Calculated properties

* Si–O bond-breaking reaction of Si(OH)$_{2}$F-OSi(OH)$_{3}$ (SiO$_{2}$ cluster model) in water with NH$_{2}$OH as the O-nucleophile, extra explicit waters: 3, etchant: 1 M, mechanism: associative: r2SCAN-D4/SMD//B3LYP-D4 (remark: this method missed its lab check) Gibbs energy change ΔG for forming the prereaction complex from the separated reactants at 25 °C -9.1 kJ/mol, ΔG‡(TS1) vs. separated reactants (Si–O formation, 25 °C) 18.1 kJ/mol, ΔG of the first intermediate (adduct) vs. separated reactants at 25 °C -1.6 kJ/mol, ΔG(IM2) relative to isolated reactants (adduct, T = 25 °C) 58.5 kJ/mol, ΔG(TS3, Si–O cleavage) vs. separated reactants at 25 °C 65.5 kJ/mol, ΔG(separated reactants → product complex) at 25 °C 24.7 kJ/mol
* reduced-density amorphous InGaZnO$_{4}$ (ρ = 5.24 g cm⁻³), O atom (neighbours Ga at 1.80 Å (which has 4 O), Zn at 1.95 Å (4 O), Ga at 1.95 Å (5 O)), quenched sample no. 2, free of defects: r2SCAN ΔSCF (remark: not checked against measurements; a learned potential made the glass) E$_{B}$(O 1s) − ⟨E$_{B}$(O 1s, defect-free film)⟩ 0.22 eV
* aluminium nitride (AlN), Hf interstitial, in the lowest-energy configuration along its migration path: r2SCAN meta-GGA (remark: a rival form or path lies close; not checked against measurements) lowest principal value of the elastic dipole tensor for q = +2, E$_{F}$ = E$_{VBM}$ (positive = expansive) 22.4 eV, second-largest principal value of the elastic dipole tensor P$_{ij}$ at q = +2 with the Fermi level at the valence band edge (positive sign for expansion) 22.7 eV, maximum principal elastic dipole, charge +2, E$_{F}$ − E$_{VBM}$ = 0 (positive for expansion) 43.9 eV
* Si$_{4}$O$_{5}$N$_{2}$-on-silicon system with (001) substrate orientation, N atom (bonded to 3 Si at 1.70 to 1.73 Å; 6.1 Å from the defect's centre; 1.9 Å into the amorphous Si4O5N2 from the interface) at a Si vacancy (charge -1; spin moment 1 μB; 1.8 Å into the Si from the interface) in a stack: r2SCAN ΔSCF on HSE06 geometries (remark: atoms' shifts narrowly missed their lab check; one small model of the interface; the mean of any spin-split line) XPS binding-energy shift of N 1s from the same atom's defect-free value -0.18 eV
* aqueous half-reaction [RuF2(OH)3(H2O)]⁻ + H⁺ + e⁻ ⇌ [RuF2(OH)2(H2O)2]⁻: LC-ωPBE-D3(BJ)/SMD//B3LYP-D4 with no outer waters (remark: the same calculation in ωB97M-V/SMD missed its lab check; the method's mean absolute error on like measurements is 0.44 V) standard reduction potential vs. SHE 0.34 V
* gas-phase reaction NbCl5(NH2Me) → NbCl5 + MeNH2: a collision-limit estimate on PBE0-D3(BJ) (remark: not checked against measurements) maximum possible log10 k∞ at 200 °C, k∞ in s⁻¹ 5.2, maximum possible log10 k∞ at 300 °C, k∞ in s⁻¹ 7.5, maximum possible log10 k∞ at 400 °C, k∞ in s⁻¹ 9.0
* alpha-quartz silicon(IV) oxide in P3$_{2}$21, trigonal, Li interstitial, charge 0, spin 1/2, about C1 symmetry, nucleus: O with 2 Si at 1.60 to 1.61 Å, 3.46 Å from the atom with the most spin: HSE06 hybrid DFT (remark: this charge is never the stable one; its structure isn't quite that of the measured centre) ¹⁷O principal hyperfine coupling constant (smallest in magnitude) -17.5 MHz, intermediate-magnitude principal value of the ¹⁷O hyperfine tensor -17.6 MHz, largest-magnitude principal value of the ¹⁷O hyperfine tensor -21.7 MHz, core-polarisation term of the isotropic ¹⁷O HFCC 0.59 MHz
* Rh(CO)⁻ formation by electron attachment to gas-phase RhBr(CO) with loss of a neutral bromine atom: B2GP-PLYP-D3(BJ)//ωB97X-D3(BJ) (remark: not checked against measurements) thermodynamic threshold energy at 0 K 1.07 eV
* amorphous gallium zinc oxide with an atomic Ga:Zn ratio of 1:5, O atom (bonded to 5 Zn; 3.92 Å from the defect) at an O vacancy holding one H (charge +1; as H on metal; the missing O was bonded to 4 Zn; nearest metals Zn at 1.7 Å, Zn at 2.1 Å, Zn at 2.8 Å, Zn at 3.2 Å and Zn at 3.6 Å): LAK on r2SCAN geometries (remark: such values missed their lab check; a learned potential made the glass; includes a lasting rearrangement of the glass; the sign means little, as η is near 1) ¹⁷O quadrupolar coupling constant C_Q 1.54 MHz
* ZrSi in Cmcm, stoichiometric crystal: r2SCAN + transition-state theory with r2SCAN vibrations (remark: this method missed its lab check on diffusion in compounds; a lower path may exist) E$_{a}$ of the formula-unit net-transport diffusivity (not tracer) at 300 °C, ∥ c 5.62 eV, lg(D$_{∥c}$/(cm²/s)) for net, non-tracer transport of complete formula units, T = 100 °C -75.7, lg(D$_{∥c}$/(cm²/s)) for net, non-tracer transport of complete formula units, T = 300 °C -49.3, lg(D$_{∥c}$/(cm²/s)) for net, non-tracer transport of complete formula units, T = 400 °C -41.9, pre-exponential factor of the net-transport (non-tracer) diffusion coefficient of whole formula units along the c axis 1 cm²/s, activation volume of the effective mass-transport diffusion coefficient of complete formula units, non-tracer, ∥ c 1.22 atomic volumes
* rutile tin(IV) oxide, Sb-on-Sn substitution, 1E20 defects/cc, defect charge +1, free-carrier scattering off: r2SCAN + T-matrix and Boltzmann transport (remark: this method missed its lab check on dopants that give free carriers; the defect's scattering is probably a little low) average phonon-defect scattering rate at 1.5 THz due to force-constant changes only 0.055 ns⁻¹, average phonon-defect scattering rate at 2 THz due to force-constant changes only 0.21 ns⁻¹, average phonon-defect scattering rate at 3 THz due to force-constant changes only 2.7 ns⁻¹, average phonon-defect scattering rate at 4 THz due to force-constant changes only 7.7 ns⁻¹, average phonon-defect scattering rate at 6 THz due to force-constant changes only 19 ns⁻¹, average phonon-defect scattering rate at 8 THz due to force-constant changes only 48 ns⁻¹
* one Ir adatom on free-standing monolayer 1H-MoS$_{2}$ with a 21.8° pentagon/heptagon tilt grain boundary (S-S bonded), adatom binding site, substrate supercell of 120 atoms: HSE06+rVV10 on r2SCAN+rVV10 geometries (remark: the cell has a second, opposite boundary) ε$_{HOMO}$ relative to E$_{vac}$ on the atom's side -5.80 eV, LUMO level, with the atom-side vacuum level as zero -5.42 eV
* H interstitial in amorphous In-Zn-O (In:Zn = 2:1), q = -1, O–H group with O–Zn = 1.93, 2.19 Å, O–In = 2.44 Å, H···O = 1.67 Å to the next O: r2SCAN meta-GGA (remark: a learned potential made the glass; this method's wavenumbers just missed their lab check) O-H stretching vibration wavenumber without anharmonic correction 3253 cm⁻¹, O–H bond length 0.986 Å, Bader charge of the hydrogen atom 0.60 e
* 12.1 C atoms/nm² at the interface between CsCl-type NiAl(110) and CsCl-type NiAl(110), sequence from the lowest layer up, close-packed atomic rows parallel to each other: r2SCAN meta-GGA (remark: an idealized interface) Q$_{Bader}$/A of the C -11.1 e/nm²
* amorphous InGaZnO_x (In/Ga/Zn molar ratio 1/1/4), O atom (bonded to 1 In, 2 Ga and 1 Zn; 2.76 Å from the defect) at an O vacancy (charge 0; the missing O was bonded to 1 Ga and 3 Zn; nearest metals Zn at 1.5 Å, Ga at 1.6 Å, Zn at 2.2 Å, Zn at 2.6 Å and Zn at 2.8 Å): r2SCAN meta-GGA (remark: not checked against measurements; a learned potential made the glass; includes a lasting rearrangement of the glass; with the core hole its sign may differ) initial-state oxygen 1s core-electron binding energy minus its mean value in the film without defects 0.38 eV, O 1s binding energy shift in the initial-state approximation, relative to the same atom without the defect 0.11 eV
* OH-terminated amorphous Al$_{2}$O$_{3}$ (7.2 OH nm⁻²), MoCl5 adsorbed on a full inhibitor layer of acetylacetone (enol) (bound by Hacac + OH* → C5H7O2* + H2O; 3.6 per nm²), lateral cell area: 1.11 nm²: optB88-vdW//r2SCAN+rVV10 (remark: not checked against measurements; one patch of a glass that a learned potential made; the adsorbed precursor is ionized, so this holds only at about one per cell; the slab has a lower form) molecular E$_{ads}$, negative for exothermic adsorption -1.07 eV